DFT results

AgCuSnTe$_{4}$Zn [I$\bar{4}$]; DFT-r2SCAN; mean atomic volume 30.3 A^3/atom
MgO$_{6}$Pt$_{3}$ [Cmmm]; DFT-r2SCAN; mean atomic volume 11.2 A^3/atom